Simulation summary

With DFT-LDA, we obtain for trigonal Al4InPN6 (P3m1) (on the lattice of InAl4BN6) a density of states within about 0.4 eV of the Fermi level of 0.102 states/eV per atom. With DFT (PBEsol), we obtain for monoclinic NiPt7Ge3Si5 (Pm) a density of states within about 0.4 eV of the Fermi level of 0.279 states/eV per atom. With optB88-vdW, we obtain for Mo3ReS5Se3 (P3m1) (+2.4% uniaxial strain along [11-20], other dimensions held) a density of states within about 0.4 eV of the Fermi level of 0.316 states/eV per atom. With DFT (PBE), we obtain for hexagonal FeSb (iron monoantimonide) (P63/mmc) (spins alternating (0001) planes) a density of states within about 0.4 eV of the Fermi level of 1.359 states/eV per atom, a largest spin moment on one atom of 0.000 μB and an energy relative to the ferromagnetic start of 142.3 meV per Fe atom. Calculations on Mg2HgIn2Sn (Pm) with DFT (PBEsol) yield a density of states within about 0.4 eV of the Fermi level of 0.396 states/eV per atom. With rev-vdW-DF2, we obtain for orthorhombic Mo2WNbS8 (Imm2) (remark: doubtful) a density of states within about 0.4 eV of the Fermi level of 0.230 states/eV per atom. With r2SCAN meta-GGA, we obtain for orthorhombic NiWO4 (nickel tungstate) (Cmmm) (no spin) (remark: doubtful) a density of states within about 0.4 eV of the Fermi level of 0.563 states/eV per atom. With PBE+D3(BJ), we obtain for tetragonal Co2Sr3O5Cl2 (I4/mmm) a density of states within about 0.4 eV of the Fermi level of 0.576 states/eV per atom and a spin polarisation near the Fermi level of -67.32 %. With DFT (PBEsol), we obtain for Sb8Se3Te (P3m1) (-3.6% biaxial strain in the (0001) plane) a density of states within about 0.4 eV of the Fermi level of 0.398 states/eV per atom, an energy relative to the unstrained cell of 17.36 meV/atom and a mean in-plane stress, positive in tension of -2.782 GPa. Calculations on NbZr3O8 (P-4m2) with RPBE (remark: doubtful) yield a density of states within about 0.4 eV of the Fermi level of 0.256 states/eV per atom. With optB88-vdW, we obtain for trigonal Nb3SnPb2O9 (P-3m1) a density of states within about 0.4 eV of the Fermi level of 0.368 states/eV per atom. Calculations on orthorhombic MoW2TaS8 (Pmm2) (+2.4% uniaxial strain along [100]) with r2SCAN meta-GGA yield a density of states within about 0.4 eV of the Fermi level of 0.212 states/eV per atom. Calculations on trigonal Ni9Fe2Mn (P-3m1) (+3% biaxial strain in the (0001) plane) with DFT (PBEsol) yield a density of states within about 0.4 eV of the Fermi level of 0.856 states/eV per atom, a spin polarisation near the Fermi level of -39.53 %, a largest spin moment on one atom of 3.279 μB, an energy relative to the unstrained cell of 24.76 meV/atom and a mean in-plane stress, positive in tension of 11.49 GPa. With DFT (PBE), we obtain for Mn3Ni6InGa2 (P-3m1) (-2.4% biaxial strain in the (0001) plane) a density of states within about 0.4 eV of the Fermi level of 0.665 states/eV per atom, a spin polarisation near the Fermi level of -26.15 %, a largest spin moment on one atom of 3.268 μB, an energy relative to the unstrained cell of 13.81 meV/atom and a mean in-plane stress, positive in tension of -7.323 GPa. Calculations on orthorhombic NbTaP2 (Pmm2) with r2SCAN meta-GGA yield a density of states within about 0.4 eV of the Fermi level of 0.198 states/eV per atom. With DFT (PBE), we obtain for GeSi2C2Sn (P3m1) (-0.8% uniaxial strain along [11-20]) a density of states within about 0.4 eV of the Fermi level of 0.126 states/eV per atom. With DFT-LDA, we obtain for monoclinic Ti7ZrN4 (Cm) (+1% biaxial strain in the (001) plane) a density of states within about 0.4 eV of the Fermi level of 0.538 states/eV per atom. Calculations on orthorhombic SnGe2WO8 (Cmm2) with DFT (PBE) yield a density of states within about 0.4 eV of the Fermi level of 0.234 states/eV per atom. Calculations on trigonal Mo2WTaSe8 (P3m1) (+2% biaxial strain in the (0001) plane) with optB88-vdW yield a density of states within about 0.4 eV of the Fermi level of 0.195 states/eV per atom. With PBE+rVV10L, we obtain for trigonal Mo3TiSe4Te4 (P3m1) (-1% biaxial strain in the (0001) plane) a density of states within about 0.4 eV of the Fermi level of 0.335 states/eV per atom. Calculations on orthorhombic Ti2Zr3HfN6 (Amm2) (-3% biaxial strain in the (001) plane) with r2SCAN meta-GGA (remark: doubtful) yield a density of states within about 0.4 eV of the Fermi level of 0.325 states/eV per atom. Calculations on Ta4Ti3C7 (Cm) (-3% biaxial strain in the (001) plane, other dimensions held) with DFT (PBEsol) yield a density of states within about 0.4 eV of the Fermi level of 0.281 states/eV per atom and a mean in-plane stress, positive in tension of -26.39 GPa. Calculations on a two-dimensional crystal of NiO (nickel oxide) (on the lattice of CuO) with DFT (PBE) yield a density of states within about 0.4 eV of the Fermi level of 0.833 states/eV per atom, a spin polarisation near the Fermi level of -45.79 % and a largest spin moment on one atom of 0.923 μB. Calculations on Mo9PtNiCu (P4mm) with DFT (PBE) yield a density of states within about 0.4 eV of the Fermi level of 0.756 states/eV per atom. Calculations on trigonal Sn7Si5 (P3m1) (at 1.5 GPa) with DFT (PBE) yield a density of states within about 0.4 eV of the Fermi level of 0.190 states/eV per atom. Calculations on tetragonal WTaO4 (P-421m) with LAK yield a density of states within about 0.4 eV of the Fermi level of 0.338 states/eV per atom. Calculations on orthorhombic CoWSi (Amm2) with DFT (PBE) yield a density of states within about 0.4 eV of the Fermi level of 0.599 states/eV per atom. With DFT (PBEsol), we obtain for Sn3C2Ge (P3m1) (-3.6% biaxial strain in the (0001) plane, other dimensions held) a density of states within about 0.4 eV of the Fermi level of 0.251 states/eV per atom and a mean in-plane stress, positive in tension of -7.680 GPa. With DFT (PBEsol), we obtain for trigonal CrTiN2 (P-3m1) (+1% biaxial strain in the (0001) plane) a density of states within about 0.4 eV of the Fermi level of 0.594 states/eV per atom, a spin polarisation near the Fermi level of 31.35 %, a largest spin moment on one atom of 2.341 μB, an energy relative to the unstrained cell of 2.878 meV/atom and a mean in-plane stress, positive in tension of 5.416 GPa. With DFT (PBE), we obtain for trigonal Mo7CrN8 (P3m1) a density of states within about 0.4 eV of the Fermi level of 0.443 states/eV per atom. With DFT (PBE), we obtain for Cr7MoN8 (Cm) (-0.75% biaxial strain in the (001) plane) (remark: doubtful: the cells may differ in a second way, such as a distortion that only some of them made, so their differences needn't come from the stated change) a density of states within about 0.4 eV of the Fermi level of 0.618 states/eV per atom, an energy relative to the unstrained cell of 0.727 meV/atom and a mean in-plane stress, positive in tension of -3.804 GPa. Calculations on hexagonal Ti2TaC2Si (P-6m2) with WC yield a density of states within about 0.4 eV of the Fermi level of 0.366 states/eV per atom.